DFT (r2SCAN) gives VIrAl2 (#123) an electrons per atom (filled shells, V 3d) of 4.0, a band centre from the Fermi level (filled shells, V 3d) of -1.69 eV, an electrons per atom (filled shells, Ir 5d) of 8.2, a band centre from the Fermi level (filled shells, Ir 5d) of -3.90 eV, an electrons per atom (filled shells, Al 3p) of 2.2 and a band centre from the Fermi level (filled shells, Al 3p) of -4.44 eV.
DFT (r2SCAN) gives ThOs2 (Fd-3m) an absorption of a small sphere in water (400 to 700 nm) of 12 μm²/μm³ and an absorption of a small sphere in water (700 to 1350 nm) of 2.6 μm²/μm³.
DFT (r2SCAN) predicts that BaAlH4I (#12) has an electron mass (along b) of 0.48 m_e, an electron mass (at 8° from c) of 0.49 m_e and an electron mass (at 8° from the normal to the bc plane) of 2.4 m_e.
r²SCAN+rVV10 gives CeYTe3 (#63) a sizes of spin moments (with spin-orbit coupling, Ce) of 1.02 μB.
hybrid DFT (HSE06) predicts that MgCoO3 (#62) has a theoretical band gap of 1.27 eV.
DFT (r2SCAN) predicts that Ca2C2H (#15) has a reflectance (450 nm) of 11 %, a reflectance (550 nm) of 14 %, a reflectance (633 nm) of 12 % and a reflectance (650 nm) of 12 %.
DFT (r2SCAN) gives Sc5Mg3 (P4/mmm) a theoretical band gap of 0.00 eV.
DFT (r2SCAN) gives Sc3Ir7P4 (C2/m) a plasma frequency of 2.69 eV, a rms Fermi velocity of 3.56 ×10⁵ m/s, a resistivity times mean free path of 26.2 ×10⁻¹⁶ Ω m², a lowest plasma frequency of 1.96 eV, a highest plasma frequency of 3.22 eV and a resistivity times mean free path along best axis of 19.2 ×10⁻¹⁶ Ω m².